{"compound": "Pm-3m HoTl(100) on P42/mbc PdSe(001)", "method": "r2SCAN+rVV10", "remark": "this method failed a lab check: work of separation", "work of separation [J/m²]": 4.41}
{"compound": "face-centered cubic Pb(100) grown on orthorhombic Pd₂B(010)", "method": "r2SCAN+rVV10", "work of separation [J/m²]": 1.85, "shortest distance across [Å]": 2.68, "contact potential [eV]": -0.79}
{"compound": "F-43m AlP(110) on F-43m CuBr(110)", "method": "r2SCAN+rVV10", "work of separation [J/m²]": 1.25, "shortest distance across [Å]": 2.18, "interface dipole [eV]": 0.35}
{"compound": "cubic GaAs(111)B grown on wurtzite-stannite Cu₂HgSiSe₄(010)", "method": "r2SCAN+rVV10", "work of separation [J/m²]": 0.78, "shortest distance across [Å]": 2.35, "interface dipole [eV]": 0.23}
{"compound": "orthorhombic Ag₂GeO₃(011) grown on tetragonal MgF₂(100)", "method": "r2SCAN+rVV10", "work of separation [J/m²]": 0.79, "shortest distance across [Å]": 2.12, "interface dipole [eV]": -2.09}
{"compound": "hexagonal MoN(112̄0) grown on hexagonal Sm(0001)", "method": "r2SCAN+rVV10", "work of separation [J/m²]": 3.82, "shortest distance across [Å]": 2.26, "contact potential [eV]": 0.97}
{"compound": "I-4 ZnAl2Se4(100) on P63mc GaN(11-20)", "method": "r2SCAN+rVV10", "work of separation [J/m²]": 0.35, "shortest distance across [Å]": 2.60, "interface dipole [eV]": -0.97}
{"compound": "rhombohedral B₆As(101̄1) grown on tetragonal NiSi₃P₄(102)", "method": "r2SCAN+rVV10", "work of separation [J/m²]": 3.09, "shortest distance across [Å]": 1.97, "interface dipole [eV]": 0.43}
{"compound": "P-3m1 HfS2(0001) on P63/mmc LiNbO2(0001)", "method": "r2SCAN+rVV10", "work of separation [J/m²]": 0.78, "shortest distance across [Å]": 2.42, "interface dipole [eV]": 3.40}
{"compound": "Au(001) on top of SrO-terminated SrTiO₃(001)", "method": "r2SCAN+rVV10", "remark": "this method failed a lab check: a work of adhesion's change between two substrates", "work of separation [J/m²]": 0.81, "work of adhesion (at most twice the metal's surface energy) [J/m²]": 0.81, "contact angle [degrees]": 115}
{"compound": "rhombohedral SrSn₂As₂(0001) grown on monoclinic Te₂O₅(001)", "method": "r2SCAN+rVV10", "remark": "this method failed a lab check: work of separation", "work of separation [J/m²]": 0.56}
{"compound": "F-43m AlAs(110) on Pnma YScO3(001)", "method": "r2SCAN+rVV10", "work of separation [J/m²]": 2.03, "shortest distance across [Å]": 1.83, "interface dipole [eV]": 1.72}
{"compound": "anosovite-type Ta₃N₅(001) grown on tetragonal K₂HgO₂(110)", "method": "r2SCAN+rVV10", "work of separation [J/m²]": 1.59, "shortest distance across [Å]": 2.16, "interface dipole [eV]": 2.50}
{"compound": "Pm-3m LaSn3(110) on Pnma P2O5(100)", "method": "r2SCAN+rVV10", "remark": "this method failed a lab check: work of separation", "work of separation [J/m²]": 0.45}
{"compound": "orthorhombic CaAg(111) grown on rhombohedral InGaZnO₄(112̄0)", "method": "r2SCAN+rVV10", "remark": "this method failed a lab check: work of separation", "work of separation [J/m²]": 2.51}
{"compound": "bixbyite Gd₂O₃(110) grown on cubic Si(110)", "method": "r2SCAN+rVV10", "work of separation [J/m²]": 2.07, "shortest distance across [Å]": 1.70, "interface dipole [eV]": -3.39}
{"compound": "cubic ZrN(100) grown on body-centered cubic Ta(100)", "method": "r2SCAN+rVV10", "work of separation [J/m²]": 4.92, "shortest distance across [Å]": 2.13, "contact potential [eV]": -1.78}
{"compound": "cubic VH₂(111) grown on cubic GaAs(111)B", "method": "r2SCAN+rVV10", "remark": "this method failed a lab check: work of separation", "work of separation [J/m²]": 1.06}
{"compound": "CrSi2-type NbGe₂(101̄0) grown on cubic SiGe(110)", "method": "r2SCAN+rVV10", "remark": "this method failed a lab check: work of separation", "work of separation [J/m²]": 2.19}
{"compound": "Na(110) on top of N-terminated Ta₂N(112̄1)", "method": "r2SCAN+rVV10", "work of separation [J/m²]": 0.89, "work of adhesion (at most twice the metal's surface energy) [J/m²]": 0.53, "contact angle [degrees]": 0, "spacing [Å]": 1.81}
{"compound": "ε-Ni₃N(0001) grown on cubic KMgF₃(100)", "method": "r2SCAN+rVV10", "remark": "this method failed a lab check: work of separation", "work of separation [J/m²]": 0.58}
{"compound": "P63/mmc MnSb(10-10) on P42/mnm SnO2(100)", "method": "r2SCAN+rVV10", "remark": "this method failed a lab check: work of separation", "work of separation [J/m²]": 0.94}
{"compound": "I4/mmm Dy2O2Te(103) on P4mm BaTiO3(110)", "method": "r2SCAN+rVV10", "work of separation [J/m²]": 1.48, "shortest distance across [Å]": 2.01, "interface dipole [eV]": 0.32}
{"compound": "Fm-3m InTe(110) on I4mm BaSrTi2O6(100) [perovskite (110)]", "method": "r2SCAN+rVV10", "remark": "this method failed a lab check: work of separation", "work of separation [J/m²]": 0.60}